DFT results

formula	symmetry	case	functional	¹⁷O quadrupole coupling constant [MHz]	Voronoi spin population of the atom [electrons]
monoclinic HfO2	P21/c	interstitial O, charge +1, spin 1/2, about C1 symmetry, nucleus: O with 1 O at 1.38 Å and 3 Hf at 2.17 to 2.34 Å, 1.38 Å from the atom with the most spin	r²SCAN on HSE06 geometries	-15.4	0.143